trigonal Mg2ZnAs2 (space group P3m1) / DD-RSH-CAM with spin-orbit coupling / calculated bandgap difference (lowest direct − fundamental, DD-RSH-CAM) 0.37 eV
MgCd2ZnTe4 (space group I-4) / DD-RSH-CAM with spin-orbit coupling / calculated bandgap difference (lowest direct − fundamental, DD-RSH-CAM) 0.00 eV
monoclinic Pb2O3 (space group P21/c) / DD-RSH-CAM with spin-orbit coupling / calculated bandgap difference (lowest direct − fundamental, DD-RSH-CAM) 0.20 eV
Mg2Zn3SeS4 (space group I-4m2) / DD-RSH-CAM with spin-orbit coupling / calculated bandgap difference (lowest direct − fundamental, DD-RSH-CAM) 0.00 eV
melilite-type Sr2MgSi2O7 / DD-RSH-CAM with spin-orbit coupling / calculated bandgap difference (lowest direct − fundamental, DD-RSH-CAM) 0.32 eV
tetragonal BeCN2 (space group I-4m2) / DD-RSH-CAM / calculated bandgap difference (lowest direct − fundamental, DD-RSH-CAM) 0.49 eV
orthorhombic Na2Ga2GeS6 (space group Fdd2) / DD-RSH-CAM with spin-orbit coupling / calculated bandgap difference (lowest direct − fundamental, DD-RSH-CAM) 0.00 eV
rhombohedral ZnAlAsS (space group R3m) / DD-RSH-CAM with spin-orbit coupling / calculated bandgap difference (lowest direct − fundamental, DD-RSH-CAM) 0.00 eV
ZnCN2 (space group I-42d) / DD-RSH-CAM with spin-orbit coupling / calculated bandgap difference (lowest direct − fundamental, DD-RSH-CAM) 0.43 eV
rhombohedral CdAlSbTe (space group R3m) / DD-RSH-CAM with spin-orbit coupling / calculated bandgap difference (lowest direct − fundamental, DD-RSH-CAM) 0.00 eV
Ca3GeN3 (space group R-3) / DD-RSH-CAM with spin-orbit coupling / calculated bandgap difference (lowest direct − fundamental, DD-RSH-CAM) 0.41 eV
CuAl5Se8 (space group F-43m) / DD-RSH-CAM with spin-orbit coupling / calculated bandgap difference (lowest direct − fundamental, DD-RSH-CAM) 0.00 eV
spinel ZnGa2O4 / DD-RSH-CAM with spin-orbit coupling / calculated bandgap difference (lowest direct − fundamental, DD-RSH-CAM) 0.18 eV
zinc-blende BeS (space group F-43m) / DD-RSH-CAM / calculated bandgap difference (lowest direct − fundamental, DD-RSH-CAM) 2.75 eV
Mg2CdS3 (space group Cc) / DD-RSH-CAM with spin-orbit coupling / calculated bandgap difference (lowest direct − fundamental, DD-RSH-CAM) 0.00 eV
pyrochlore Lu2Ti2O7 (space group Fd-3m) / DD-RSH-CAM with spin-orbit coupling / calculated bandgap difference (lowest direct − fundamental, DD-RSH-CAM) 0.04 eV
trigonal AlSiCN (space group P3m1) / DD-RSH-CAM / calculated bandgap difference (lowest direct − fundamental, DD-RSH-CAM) 0.83 eV
monoclinic AlNbO4 (space group C2/m) / DD-RSH-CAM with spin-orbit coupling / calculated bandgap difference (lowest direct − fundamental, DD-RSH-CAM) 0.26 eV
rhombohedral Y3ScO6 (space group R-3) / DD-RSH-CAM with spin-orbit coupling / calculated bandgap difference (lowest direct − fundamental, DD-RSH-CAM) 0.00 eV
monoclinic La3InTe6 (space group P21/m) / DD-RSH-CAM with spin-orbit coupling / calculated bandgap difference (lowest direct − fundamental, DD-RSH-CAM) 0.00 eV
Al2(CN2)3 (space group R-3c) / DD-RSH-CAM / calculated bandgap difference (lowest direct − fundamental, DD-RSH-CAM) 0.02 eV
orthorhombic Sr(N3)2 (space group Fddd) / DD-RSH-CAM with spin-orbit coupling / calculated bandgap difference (lowest direct − fundamental, DD-RSH-CAM) 0.00 eV
akermanite Ca2MgSi2O7 / DD-RSH-CAM / calculated bandgap difference (lowest direct − fundamental, DD-RSH-CAM) 0.51 eV
monoclinic SrBiO3 (space group P21/c) / DD-RSH-CAM with spin-orbit coupling / calculated bandgap difference (lowest direct − fundamental, DD-RSH-CAM) 0.92 eV
Mg2CdZn2Te5 (space group I-4m2) / DD-RSH-CAM with spin-orbit coupling / calculated bandgap difference (lowest direct − fundamental, DD-RSH-CAM) 0.00 eV
Al2Se3 (space group Cc) / DD-RSH-CAM with spin-orbit coupling / calculated bandgap difference (lowest direct − fundamental, DD-RSH-CAM) 0.00 eV
stannite Cu2CdSiTe4 (space group I-42m) / DD-RSH-CAM with spin-orbit coupling / calculated bandgap difference (lowest direct − fundamental, DD-RSH-CAM) 0.06 eV
AgGaTe2 (space group I-42d) / DD-RSH-CAM with spin-orbit coupling / calculated bandgap difference (lowest direct − fundamental, DD-RSH-CAM) 0.00 eV
Cd4TeS3 (space group P-43m) / DD-RSH-CAM with spin-orbit coupling / calculated bandgap difference (lowest direct − fundamental, DD-RSH-CAM) 0.00 eV
MoN2 (space group P-6m2) / DD-RSH-CAM with spin-orbit coupling / calculated bandgap difference (lowest direct − fundamental, DD-RSH-CAM) 0.45 eV
Sr2GeO4 (space group P21/c) / DD-RSH-CAM with spin-orbit coupling / calculated bandgap difference (lowest direct − fundamental, DD-RSH-CAM) 0.00 eV
diopside (CaMgSi2O6) / DD-RSH-CAM / calculated bandgap difference (lowest direct − fundamental, DD-RSH-CAM) 0.00 eV